DFT results

| crystal | space group | system | method | remark | result |
|---|---|---|---|---|---|
| single Pt atom on a free-standing 1H-MoS2 sheet one layer thick, with one S vacancy on its upper face, stretched 6% biaxially | - | - | r2SCAN+rVV10 | this method missed its lab check | binding energy (at its deepest site, against the free atom, positive if bound) 6.24 eV; energy relative to the free atom (at the transition state for passing through) -4.27 eV; energy relative to bulk Pt (at its deepest site) -0.13 eV; energy relative to bulk Pt (at the transition state for passing through) 1.84 eV |
| Al | Fm-3m | Ta-O pair (Ta on Al's site and interstitial O), 108-site supercell, 4.31 Å apart, sharing 1 host neighbour, O beside 4 Al | r²SCAN | not checked against measurements; the interaction reaches far, so further shells and periodic images may matter | binding energy (positive if they attract) 0.084 eV |
| lone magnesium atom on a free-standing one-layer 1T-ZrS2 membrane with two S vacancies, one in each face and as near each other as possible | - | - | r2SCAN+rVV10 | this method missed its lab check; the empty opening is metastable | binding energy (at its deepest site, against the free atom, positive if bound) 1.75 eV; energy relative to the free atom (at the transition state for passing through) -0.17 eV; energy relative to bulk Mg (at its deepest site) 0.06 eV; energy relative to bulk Mg (at the transition state for passing through) 1.64 eV; energy relative to an adatom on the pristine sheet (at its deepest site) 0.25 eV; energy relative to an adatom on the pristine sheet (at the transition state for passing through) 1.83 eV |
| cubic Cu (copper) | Fm-3m, no. 225 | Ta_Cu-C_i pair, supercell of 108 sites, pair distance 4.10 Å, 1 shared host neighbour, C with 6 neighbouring Cu | RPBE on rescaled r2SCAN geometries | not checked against measurements | binding energy (positive if they attract) 0.020 eV |
| one Hf atom on an ideal, vacancy-free InSe ML membrane (freestanding) | - | - | rev-vdW-DF2 on r2SCAN+rVV10 geometries | the same calculation in r2SCAN+rVV10 missed its lab check; the atom pulls one of the sheet's from its place; a lower state that displaces an atom of the sheet isn't counted | binding energy (at its deepest site, against the free atom, positive if bound) 4.75 eV |
| single palladium adatom on suspended monolayer TaS2 (1H polytype) without defects | - | - | r2SCAN+rVV10 on rev-vdW-DF2 geometries | this method missed its lab check; noisy, as this method makes the sheet falsely magnetic | binding energy (at its deepest site, against the free atom, positive if bound) 3.15 eV; energy relative to the free atom (at the transition state for passing through) 0.33 eV |
| lone niobium (Nb) atom on free-standing monolayer h-BN with a six-atom vacancy (one ring) singly H-terminated at each of 6 rim atoms | - | - | r2SCAN+rVV10 | this method missed its lab check | binding energy (at its deepest site, against the free atom, positive if bound) 1.32 eV; energy relative to the free atom (at the transition state for passing through) -0.81 eV; energy relative to bulk Nb (at its deepest site) 5.45 eV; energy relative to bulk Nb (at the transition state for passing through) 5.95 eV; energy relative to an adatom on the pristine sheet (at its deepest site) -0.39 eV; energy relative to an adatom on the pristine sheet (at the transition state for passing through) 0.12 eV |
| one Co atom on a free-standing 1H-WSe2 sheet with an O impurity on one Se site of the upper surface | - | - | rev-vdW-DF2 on r2SCAN+rVV10 geometries | the same calculation in r2SCAN+rVV10 missed its lab check | binding energy (at its deepest site, against the free atom, positive if bound) 2.22 eV; energy relative to the free atom (at the transition state for passing through) -0.53 eV; energy relative to an adatom on the pristine sheet (at its deepest site) -0.15 eV; energy relative to an adatom on the pristine sheet (at the transition state for passing through) 1.54 eV |
| isolated Ga atom on free-standing monolayer 1H-MoS2 with one Nb-for-Mo substitution | - | - | rev-vdW-DF2 on r2SCAN+rVV10 geometries | the same calculation in r2SCAN+rVV10 missed its lab check | binding energy (at its deepest site, against the free atom, positive if bound) 3.25 eV; energy relative to the free atom (at the transition state for passing through) 3.16 eV; energy relative to an adatom on the pristine sheet (at its deepest site) -1.94 eV; energy relative to an adatom on the pristine sheet (at the transition state for passing through) 4.48 eV |
| one Y atom on free-standing monolayer 1H-MoS2 with O in place of one S of the upper face | - | - | r2SCAN+rVV10 | this method missed its lab check | binding energy (at its deepest site, against the free atom, positive if bound) 4.01 eV; energy relative to the free atom (at the transition state for passing through) 0.92 eV; energy relative to bulk Y (at its deepest site) 0.33 eV; energy relative to bulk Y (at the transition state for passing through) 5.25 eV; energy relative to an adatom on the pristine sheet (at its deepest site) -1.37 eV; energy relative to an adatom on the pristine sheet (at the transition state for passing through) 3.56 eV |
| one Ti atom on suspended single-layer 1H-WSe2 with two adjacent Se2 double vacancies, each an empty column | - | - | rev-vdW-DF2 on r2SCAN+rVV10 geometries | the same calculation in r2SCAN+rVV10 missed its lab check | binding energy (at its deepest site, against the free atom, positive if bound) 5.21 eV; energy relative to the free atom (at the transition state for passing through) -4.10 eV; energy relative to an adatom on the pristine sheet (at its deepest site) -3.46 eV; energy relative to an adatom on the pristine sheet (at the transition state for passing through) -2.35 eV |
| 1T-SnS2 monolayer, free-standing, with one top-side S point vacancy and one Co atom | - | - | r2SCAN+rVV10 | this method missed its lab check | binding energy (at its deepest site, against the free atom, positive if bound) 4.88 eV; energy relative to the free atom (at the transition state for passing through) -2.59 eV; energy relative to bulk Co (at its deepest site) 0.02 eV; energy relative to bulk Co (at the transition state for passing through) 2.30 eV; energy relative to an adatom on the pristine sheet (at its deepest site) -0.90 eV; energy relative to an adatom on the pristine sheet (at the transition state for passing through) 1.38 eV |
| one Re atom on an ideal, vacancy-free GaS ML membrane (freestanding) | - | - | r2SCAN+rVV10 | this method missed its lab check; a second code binds it more weakly | binding energy (at its deepest site, against the free atom, positive if bound) 4.20 eV |
| one Pd atom on a free-standing 1H-MoS2 sheet with an O impurity on one S site of the upper surface | - | - | RPBE on r2SCAN+rVV10 geometries | the same calculation in r2SCAN+rVV10 missed its lab check | binding energy (at its deepest site, against the free atom, positive if bound) 1.55 eV; energy relative to an adatom on the pristine sheet (at its deepest site) -0.02 eV |
| Hf single atom on suspended monolayer h-BN containing a four-atom vacancy cluster (N + 3 nearest neighbours) | - | - | rev-vdW-DF2 on r2SCAN+rVV10 geometries | the same calculation in r2SCAN+rVV10 missed its lab check | binding energy (at its deepest site, against the free atom, positive if bound) 13.22 eV; energy relative to an adatom on the pristine sheet (at its deepest site) -12.44 eV |
| one Mo atom on free-standing graphene with a divacancy rebuilt as three pentagons and three heptagons | - | - | rev-vdW-DF2 on r2SCAN+rVV10 geometries | the same calculation in r2SCAN+rVV10 missed its lab check | binding energy (at its deepest site, against the free atom, positive if bound) 2.41 eV; energy relative to an adatom on the pristine sheet (at its deepest site) -2.06 eV |